Calculated properties

## Li2AgAuI4 [I-42m]
r2SCAN+rVV10 results
main component Vzz of the EFG tensor at Li: 0.015 ×10²¹ V/m²
ηQ(Li): 0.00
abs(CQ) for Li: 0.015 MHz
Li NQR frequency ν_NQR (highest line): 0.007 MHz
main component Vzz of the EFG tensor at Ag: 0.185 ×10²¹ V/m²
ηQ(Ag): 0.00

## FrAu3S2 [P-3m1]
r2SCAN+rVV10 results
average Bader volume of Fr: 40.2 Å³
average Bader volume of Au: 27.7 Å³
average Bader volume of S: 23.9 Å³

## VPd5Cu2 [Pbam]
r2SCAN meta-GGA results
electronic DOS at the Fermi energy: 0.58 per eV per atom

## SrScPt2 [R-3m]
r2SCAN meta-GGA results
main component Vzz of the EFG tensor at Sr: -3.55 ×10²¹ V/m²
ηQ(Sr): 0.00
abs(CQ) for Sr: 26.2 MHz
Sr NQR frequency ν_NQR (highest line): 4.36 MHz
main component Vzz of the EFG tensor at Sc: 6.64 ×10²¹ V/m²
ηQ(Sc): 0.00

## Li2AgTcCl8 [C2/m]
r2SCAN meta-GGA results
Ag 4d orbital occupancy per atom: 9.5
Ag 4d-band center vs. VBM (occupied states): -3.14 eV
Tc 4d orbital occupancy per atom: 5.1
Tc 4d-band center vs. VBM (occupied states): -3.29 eV
Cl 3p orbital occupancy per atom: 5.5
Cl 3p-band center vs. VBM (occupied states): -2.48 eV

## Ca2Ir3AuGe4 [P-4m2]
r2SCAN meta-GGA results
main component Vzz of the EFG tensor at Ca: 1.44 ×10²¹ V/m²
ηQ(Ca): 0.34
abs(CQ) for Ca: 1.42 MHz
Ca NQR frequency ν_NQR (highest line): 0.300 MHz

## Ca7Pd2Ag2 [Imm2]
r2SCAN meta-GGA results
average QTAIM charge of Ca: 1.26 e
average QTAIM charge of Pd: -2.49 e
average QTAIM charge of Ag: -1.91 e

## MgNiSi2 [P2_1/m]
r2SCAN meta-GGA results
Re(ε) at 633 nm: 6.3
ε2 at 633 nm: 15

## MgTaCo2 [Fm-3m]
r2SCAN+SOC results
magnetic anisotropy constant K: -2.19 MJ/m³
anisotropy energy E_ani: -0.38 meV per magnetic atom

## YCo2NiGa4 [R-3m]
r2SCAN meta-GGA results
average Bader volume of Y: 16.5 Å³
average Bader volume of Co: 14.3 Å³
average Bader volume of Ni: 12.0 Å³
average Bader volume of Ga: 15.9 Å³

## ScAg2Bi [P4/mmm]
r2SCAN meta-GGA results
average Bader volume of Sc: 12.3 Å³
average Bader volume of Ag: 21.6 Å³
average Bader volume of Bi: 29.4 Å³

## Sc2ZrO [P6_3/mmc]
r2SCAN meta-GGA results
net magnetic moment μ: 0.00 μ_B/atom

## W2Mo5 [C2/m]
r2SCAN meta-GGA results
resistivity–mean free path product along the worst axis: 8.08 ×10⁻¹⁶ Ω m²

## Cu6AuSi2 [C2/m]
r2SCAN meta-GGA results
elastic stiffness C44: 54.2 GPa
elastic stiffness C55: 47.8 GPa
elastic stiffness C66: 47.9 GPa
elastic stiffness C15: 17.2 GPa
elastic stiffness C25: 14.4 GPa
elastic stiffness C35: 0.0 GPa

## Nb3RhIr2 [P4/mmm]
r2SCAN meta-GGA results
unscreened Drude plasma frequency ħω_p: 7.36 eV
unscreened plasma energy (minimum over polarisation directions): 6.84 eV
energy of the lowest plasmon mode: 12.84 eV
absorptance averaged over the solar spectrum in the opaque limit: 35 %
visible light transmittance of a 10 nm film: 12 %
spectral width of the hyperbolic regime: 0.00 eV

## Fe2TcI8 [C2/m]
r2SCAN+U+rVV10 results
average volume per atom: 37.2 Å3/atom